{"formula": "InLaSr₂O", "sg": "P4/mmm, #123", "xc": "r2SCAN+rVV10", "resistivity times mean free path along worst axis [×10⁻¹⁶ Ω m²]": 312}